DFT results

At the r2SCAN level, a single P ↔ Sc site swap in Sc3P2 [No. 62] (charge: 0) (remark: ends as another defect, in which an exchanged atom lies far from the site that it was given) shows an antisite pair formation energy (nearby sites) of 5.60 eV.

At the r2SCAN+rVV10 level, a single S ↔ Se site swap in WSeS [No. 164] (charge: 0) shows an antisite pair formation energy (nearby sites) of -0.10 eV.

At the r2SCAN level, a single B ↔ Cr site swap in UCrB4 [No. 55] (charge: 0) shows an antisite pair formation energy (nearby sites) of 4.41 eV.

According to r2SCAN+rVV10, a single Cd ↔ Zn site swap in ordered Cd0.5Zn0.5Se [No. 122] (charge: 0) has an antisite pair formation energy (nearby sites) of 0.13 eV.

At the r2SCAN level, a single Ni ↔ Sr site swap in SrNi2P2 [No. 139] (charge: 0) (remark: ends as another defect, in which an exchanged atom lies far from the site that it was given) shows an antisite pair formation energy (nearby sites) of 4.77 eV.

According to r2SCAN, a single As ↔ Si site swap in Ge11Si18As3 [No. 1] (charge: 0) has an antisite pair formation energy (nearby sites) of -0.17 eV.

According to r2SCAN+rVV10, In and Sb on each other's sites in InSbS3 [Pnma] (charge: 0) has an antisite pair formation energy (nearby sites) of 1.07 eV.

According to r2SCAN, As and Pd on each other's sites in PdAs2 [Pa-3] (charge: 0) has an antisite pair formation energy (nearby sites) of 2.43 eV.